## Ga-site vacancy close to the HfO2/GaAs(110) interface, 3.3 Å into the GaAs from interface 2, lower (110) GaAs surface against HfO2, 4 As nearest neighbours
HSE06 results
remark: one site in one model; a metastable level; the defect moves or rebonds away from this site; includes a wider rearrangement of the stack; not converged with the cell's size; this method missed its lab check; includes rebonding
vertical transition level relative to the valence band maximum of GaAs, q = +3 → +2: 1.01 eV
E(q = +2, geometry of q = +3) − E(q = +2, relaxed geometry): 0.58 eV
vertical transition level relative to the valence band maximum of GaAs, q = +2 → +3: -0.37 eV
E(q = +3, geometry of q = +2) − E(q = +3, relaxed geometry): 0.80 eV
total mass-weighted displacement, +3/+2: 9.3 amu^½ Å